First-principles data

| crystal | space group | method | remark | average electron effective mass [mₑ] |
|---|---|---|---|---|
| Mg<sub>2</sub>Pb<sub>4</sub>SSe<sub>4</sub>Te | C2/m | mBEEF | doubtful | 0.23 |